First-principles data

crystal; space group; case; functional; remark; result
rhombohedral Ge₃C; R3m, no. 160; -; DFT-PBEsol; -; density of states within about 0.4 eV of the Fermi energy 0.171 states/eV per atom
orthorhombic Ga₃Sb₂As; Imm2, no. 44; neutral antimony self-interstitial, 30-atom cell, from the pure elements; r2SCAN+SOC; doubtful: it includes the strain energy of another functional's geometry; E_form 3.4 eV
Al₂Cu; -; film, in (100) orientation,, about 13 Å thick, with Ru for the outermost Cu; DFT (LDA); -; magnetic moment per atom 0.0 μB per atom
rhombohedral CoNiSi₄; R-3m, no. 166; (11-20)-oriented surface, 3.8 Å film; DFT-PBE; -; work function 4.6 eV